First-principles data

Cl/Co(0001) adlayer system with atomic Cl, 0.85 nm² cell / rev-vdW-DF2 / work function (5.9 per nm²) 5.27 eV / mean Bader charge per adsorbate (5.9 per nm²) -0.49 e / work function (7.1 per nm²) 5.33 eV / mean Bader charge per adsorbate (7.1 per nm²) -0.48 e / work function (8.2 per nm²) 5.41 eV / mean Bader charge per adsorbate (8.2 per nm²) -0.47 e